Simulation summary

Calculations on [Cd(C$_{6}$H$_{5}$N$_{3}$)(H$_{2}$O)$_{5}$]²⁺ in aqueous solution (octahedral, singlet, ligand bound by 1 ring N, protonated at ring N; ligand, in any protonation state: benzotriazole) with B3LYP-D4/C-PCM with 12 explicit outer waters yield an avg. d(Cd–N_ring) of 2.292 Å, a mean cadmium–oxygen distance for inner-sphere water ligands of 2.367 Å, a total number of HBs donated to the outer solvating waters of 11 and a n$_{HB}$ accepted from outer-shell waters of 3.